Simulation summary

Ti6SeS5 (space group P-6m2)
functional: DFT (PBEsol)
formation energy: -1.52 eV/atom

Cr₂AsBr₂I (space group No. 25)
functional: rev-vdW-DF2
net magnetic moment: 1.00 μB/atom

hafnium titanate (space group No. 119), pressure: 15 GPa
functional: DFT (PBE)
lattice constant a: 3.857 Å
lattice constant c: 9.675 Å
density: 6.700 g/cm³
mean distance to the nearest neighbour: 1.952 Å
shortest distance from O to its first shell of neighbours: 1.940 Å
longest distance from O to its first shell of neighbours: 2.115 Å
experimental value: HfTiO4 (Pbcn) at ambient pressure: density = 7.21 g/cm³

InGa₂AlO₆ (space group No. 8), ε_[001] = +2%, uniaxial
functional: DFT (PBE)
mean electron effective mass: 0.24 m_e

PtSnV₂Se₈ (space group No. 156), -2% isotropic strain within the (0001) plane
functional: rev-vdW-DF2
density of states within about 0.4 eV of the Fermi level: 0.495 states/eV per atom
spin polarisation near the Fermi level: 57.71 %
largest spin moment on one atom: 1.253 μB
energy relative to the unstrained cell: 7.005 meV/atom
mean in-plane stress, positive in tension: -2.610 GPa

Zn₂Cd₃Sn₃O₈ (space group No. 99), pressure: 2 GPa
functional: PBE+D3(BJ)
density of states within about 0.4 eV of the Fermi level: 0.221 states/eV per atom

In₅AlAs₆ (space group No. 8)
functional: LAK
hole mass (harmonic mean over directions): 0.138 m_e

CdMg₂ZnS₃Se (space group No. 8), -2.4% isotropic strain within the (001) plane
functional: DFT-LDA
mean electron effective mass: 0.17 m_e